DFT results

HSE06 on r2SCAN geometries gives an O atom (bonded to 2 In and 2 Zn; 3.07 Å from the defect) at interstitial H (charge -1; as H on metal; nearest metals In at 1.7 Å, Ga at 2.7 Å, Zn at 3.0 Å, Zn at 3.3 Å and Ga at 3.5 Å) in amorphous InGaZnO₄ with a low mass density of 5.24 g cm⁻³ (remark: such values missed their lab check; a learned potential made the glass; usually not the lowest form at this charge; the sign means little, as η is near 1) a NQCC C_Q for ¹⁷O of 3.63 MHz.
HSE06 on r2SCAN geometries predicts that an O atom (bonded to 2 In and 2 Zn; 2.73 Å from the defect) at an O vacancy holding two H (charge +2; as one H on metal and a hydroxyl; the missing O was bonded to 1 In, 1 Ga and 2 Zn; nearest metals In at 2.0 Å, Zn at 2.2 Å, Zn at 2.4 Å, Ga at 2.6 Å and Zn at 3.5 Å) in amorphous In-Ga-Zn oxide (In:Ga:Zn = 1:1:2) (remark: such values missed their lab check; a learned potential made the glass; includes a lasting rearrangement of the glass) has a NQCC C_Q for ¹⁷O of -1.91 MHz.
DFT-r2SCAN gives an O atom (bonded to 3 In and 1 Ga; 3.02 Å from the defect) at interstitial H (charge +1; as a hydroxyl; nearest metals Ga at 2.4 Å, In at 2.6 Å, In at 2.9 Å, In at 2.9 Å and In at 3.1 Å) in amorphous In-Ga-Zn-O (In:Ga:Zn = 3:2:1) (remark: such values missed their lab check; a learned potential made the glass; includes a lasting rearrangement of the glass) a NQCC C_Q for ¹⁷O of -2.79 MHz and a quadrupolar asymmetry of 0.50.
LAK on r2SCAN geometries predicts that an O atom (bonded to 1 Ga and 2 Zn; 3.46 Å from the defect) at interstitial H (charge -1; as a hydroxyl; nearest metals Zn at 2.4 Å, Ga at 2.5 Å, Zn at 3.0 Å, In at 3.2 Å and Ga at 3.3 Å) in amorphous In-Ga-Zn-O (In:Ga:Zn = 4:2:3) (remark: such values missed their lab check; a learned potential made the glass; it may ionize in a larger cell; metals trap two of the electrons, and in HSE06 such forms are almost never as stable as charge +1; includes a lasting rearrangement of the glass; the sign means little, as η is near 1) has a NQCC C_Q for ¹⁷O of 4.84 MHz.
HSE06 on r2SCAN geometries gives an O atom (bonded to 2 Ga and 1 Zn; 3.30 Å from the defect) at an O vacancy holding one H (charge +1; as H on metal; the missing O was bonded to 1 In, 1 Ga and 2 Zn; nearest metals Ga at 1.9 Å, Zn at 2.0 Å, In at 2.5 Å, Zn at 2.6 Å and Zn at 3.3 Å) in amorphous In-Ga-Zn-O (In:Ga:Zn = 1:1:4) (remark: such values missed their lab check; a learned potential made the glass) a NQCC C_Q for ¹⁷O of 4.44 MHz.
HSE06 on r2SCAN geometries gives an O atom (bonded to 2 In and 2 Zn; 3.53 Å from the defect) at interstitial H (charge +1; as a hydroxyl; nearest metals In at 2.3 Å, In at 2.6 Å, Zn at 2.6 Å, In at 2.6 Å and In at 2.8 Å) in amorphous In-Ga-Zn oxide (In:Ga:Zn = 4:1:1) (remark: such values missed their lab check; a learned potential made the glass) a NQCC C_Q for ¹⁷O of -2.73 MHz.
HSE06 on r2SCAN geometries predicts that an O atom (bonded to 2 In and 1 Zn; 2.87 Å from the defect) at an O vacancy (charge 0; the missing O was bonded to 3 In; nearest metals In at 2.0 Å, In at 2.1 Å, In at 2.3 Å, In at 2.9 Å and Zn at 3.2 Å) in amorphous In-Ga-Zn-O (In:Ga:Zn = 10:1:1) (remark: such values missed their lab check; a learned potential made the glass; it may ionize in a larger cell) has a NQCC C_Q for ¹⁷O of 4.92 MHz.
DFT-r2SCAN gives an O atom (neighbours Ga at 1.79 Å (which has 4 O), Ga at 1.88 Å (3 O), Zn at 2.03 Å (6 O); 2.68 Å from the defect) at an O vacancy (charge 0; the missing O was bonded to 1 In and 2 Ga; nearest metals Ga at 1.2 Å, In at 1.9 Å, Ga at 2.1 Å, Ga at 3.3 Å and Zn at 3.4 Å) in amorphous In-Ga-Zn oxide (In:Ga:Zn = 2:1:2) (remark: such values missed their lab check; a learned potential made the glass; it may ionize in a larger cell) a NQCC C_Q for ¹⁷O of 4.65 MHz and a quadrupolar asymmetry of 0.72.
LAK on r2SCAN geometries gives an O atom (bonded to 1 In and 2 Zn; to 2 In and 2 Zn without the defect; 2.57 Å from the defect) at an O vacancy (charge 0; the missing O was bonded to 3 In and 1 Zn; nearest metals Zn at 1.5 Å, In at 2.0 Å, In at 2.4 Å, In at 2.7 Å and In at 3.4 Å) in amorphous In-Ga-Zn-O (In:Ga:Zn = 3:1:2) (remark: such values missed their lab check; a learned potential made the glass; includes a lasting rearrangement of the glass) a NQCC C_Q for ¹⁷O of -3.54 MHz.